Compound & Symmetry & Case & Theory & Remark & Highest phonon wavenumber at q = 0 (without LO–TO splitting) [1/cm] \\
\hline
BaCaBeSb$_{2}$ & Cmc2$_{1}$ & under 1 GPa & PET-MAD-S 1.6+D3(BJ) (machine-learned potential) & without LO-TO splitting & 386 \\
Na2SnZrSe4 & P2/m & - & r2SCAN & without LO-TO splitting & 221 \\
Fe$_{6}$SnGe & P4/mmm & - & r2SCAN & without LO-TO splitting & 285 \\
aluminum chloride & R$\bar{3}$ & under 3 GPa & rVV10 & without LO-TO splitting & 433 \\
CrB-type scandium monosilicide & - & under 7.5 GPa & HSEsol & without LO-TO splitting & 448 \\
rock-salt tantalum carbide & - & -1.5% equibiaxial strain in (110) & HSE06 & without LO-TO splitting & 623 \\
TiNi$_{3}$ & Pm$\bar{3}$m & at the lattice parameters of TiRh$_{3}$ & PBEsol & without LO-TO splitting & 158 \\
InPd & P6$_{3}$/mmc & at the lattice parameters of InCu & HSE06 & without LO-TO splitting & 349 \\
TaNi2Al & Fm-3m & +1% biaxial strain in the (001) plane & PBEsol & without LO-TO splitting & 311 \\
yttrium disilicide & P6/mmm & sheared by +1.2% between the [0001] and [1$\bar{1}$00] axes & vdW-DF-cx & without LO-TO splitting & 415 \\
InAl$_{3}$SbAs$_{3}$ & P3m1 & +1.5% equibiaxial strain in (10$\bar{1}$0) & PBEsol & without LO-TO splitting & 355 \\
Y$_{2}$WN$_{4}$ & Fddd & - & PET-MAD-S 1.6+D3(BJ) (machine-learned potential) & without LO-TO splitting & 916 \\
Ti$_{2}$AgAl$_{3}$ & Cmmm & -0.75% equibiaxial strain in (010) & EAM (force field) & doubtful: it relaxed to a cell whose proportions differ from the given one's by over 8%; without LO-TO splitting & 280 \\
In4NAs3 & P3m1 & on the lattice of In4NP3 & PBEsol & without LO-TO splitting & 522 \\
Ti$_{3}$Se$_{2}$S$_{4}$ & C2/m & under 1 GPa & r²SCAN+D3(BJ) & without LO-TO splitting & 371 \\
MgLuYAl & F-43m & - & LDA & without LO-TO splitting & 248 \\
In$_{2}$Al$_{2}$P$_{3}$As & R3m & +3% equibiaxial strain in (0001) & LDA & without LO-TO splitting & 434 \\
strontium pyrotantalate & C2/m & - & PET-OMAD-S (machine-learned potential) & without LO-TO splitting & 870 \\
SnGeSi$_{4}$ & P3m1 & uniaxial strain ∥ [0001]: -0.8% & PET-MAD-S 1.6 (machine-learned potential) & without LO-TO splitting & 502 \\
BePb$_{3}$STe$_{3}$ & R3m & - & LDA & without LO-TO splitting & 592 \\
YRu$_{2}$GeSi & I4mm & +2% equibiaxial strain in (001) & PET-OMat-S (machine-learned potential) & without LO-TO splitting & 372 \\
Zr$_{2}$AlSb$_{3}$ & P$\bar{4}$m2 & - & PET-MAD-S 1.6 (machine-learned potential) & without LO-TO splitting & 269 \\
Ba2LaRuO6 & R-3 & +2% uniaxial strain along [11-20], other dimensions held & r2SCAN & not the ground state; without LO-TO splitting & 720 \\
CdI2-type vanadium diiodide & - & under uniaxial strain of +3% in the [1$\bar{1}$00] direction, other dimensions fixed & rVV10 & without LO-TO splitting & 187 \\